Calculated properties

Task: estimate the r2SCAN+rVV10 result for monoclinic Tl₃Y₂PuSe₆ in C2/m, No. 12.
Answer: centre of gravity of the occupied Pu 5f states with respect to the top of the valence band -0.60 eV, 4p orbital population per Se atom (occupied states) 4.6 and centre of gravity of the occupied Se 4p states with respect to the top of the valence band -2.52 eV

Task: estimate the r2SCAN+U+rVV10 result for monoclinic TiNbI₆ in C2/m, No. 12.
Answer: formation energy per atom -0.75 eV atom⁻¹